First-principles data

MgZrPdZn in F-43m / PET-OMat-S (machine-learned potential) / mean atomic volume 18 Å3/atom
SrRh2SiGe in P4/nmm / HSE06 (remark: without LO-TO splitting) / ω_max(Γ) 374 cm^-1